First-principles data

DFT-r2SCAN predicts that InSn3Ge11C3 (P1, No. 1) (far configuration) (remark: doubtful: the cells may differ in a second way, such as a distortion that only some of them made, so their differences needn't come from the stated change) has an E(pair) − E(isolated defects) of -1.127 eV.
DFT-PBEsol gives SnSc7O12 (P1, No. 1) (middle dopant pair) (remark: doubtful: the reference from which the result counts may be unsound) an E(pair) − E(isolated defects) of -0.926 eV.
DFT-PBEsol gives Hf2W10Mo9C21 (P-62m) (far pair) (remark: doubtful) an E(pair) − E(isolated defects) of -0.034 eV.
DFT-r2SCAN gives Sr4Mg2In6Al7Cd (Amm2) (middle pair) (remark: doubtful) an E(pair) − E(isolated defects) of 0.119 eV.
DFT-HSE06 gives CuGa7Te9 (P1, No. 1) (middle dopant pair) (remark: doubtful: it includes the strain energy of another functional's geometry) an E(pair) − E(isolated defects) of -3.085 eV.
DFT-r2SCAN predicts that Na6Np2O7N (Cm) (middle pair) (remark: doubtful: it includes the strain energy of another functional's geometry) has an E(pair) − E(isolated defects) of 0.334 eV.
MACE-MPA-0 (machine-learned potential) gives ZnAl5Fe8Ge2 (I4mm, No. 107) (middle dopant pair) an E(pair) − E(isolated defects) of -0.144 eV.
MS0 predicts that Sn2Zn2Ag4S2Te5I (P1, No. 1) (far configuration) (remark: doubtful: it includes the strain energy of another functional's geometry) has an E(pair) − E(isolated defects) of 0.037 eV.
rev-vdW-DF2 predicts that V7PbAl4C4 (Cm) (close pair) (remark: doubtful: it includes the strain energy of another functional's geometry) has an E(pair) − E(isolated defects) of -3.049 eV.
DFT-PBEsol gives Nb24Te7Br (R3, No. 146) (close dopant pair) (remark: doubtful) an E(pair) − E(isolated defects) of 0.005 eV.
DFT-r2SCAN predicts that Fe8ReCo7 (Fd-3m, No. 227) (far configuration) (remark: doubtful) has an E(pair) − E(isolated defects) of 0.176 eV.
r2SCAN+D3(BJ)-ATM gives In4Zn4PO9 (Cm, No. 8) (far configuration) (remark: doubtful: the reference from which the result counts may be unsound) an E(pair) − E(isolated defects) of -0.836 eV.
optB88-vdW gives V2Ta16N9 (Cm, No. 8) (far configuration) (remark: doubtful: it includes the strain energy of another functional's geometry) an E(pair) − E(isolated defects) of -0.034 eV.
DFT-HSE06 predicts that Cu10In5B5As2S18 (P1) (middle pair) (remark: doubtful: it includes the strain energy of another functional's geometry) has an E(pair) − E(isolated defects) of -0.242 eV.
N12 predicts that Au2Zn13Cd3Se12Te6 (P1, No. 1) (close dopant pair) (remark: doubtful: it includes the strain energy of another functional's geometry) has an E(pair) − E(isolated defects) of -0.649 eV.